Simulation summary

| crystal | functional | result |
|---|---|---|
| benitoite-type BaTiSi3O9(0001) on orthorhombic BaPdS2(010) | r2SCAN+rVV10 | work of separation 1.05 J/m²; shortest distance across 2.19 Å; interface dipole 1.78 eV |
| cubic Ir(100) on antifluorite Ir2P(100) | r2SCAN+rVV10 | work of separation 6.81 J/m²; shortest distance across 2.72 Å; contact potential 0.560 eV |